Computed values

When Ta_{i} in α-Al2O3 (R-3c) (charge +1, spin 1, about S6 symmetry) is calculated with PBEsol on HSE06 geometries, the net unpaired spin on all aluminum atoms combined is 0.16 electrons, the net unpaired spin on all oxygen atoms combined is 0.60 electrons and the net unpaired spin on all tantalum atoms combined is 1.24 electrons.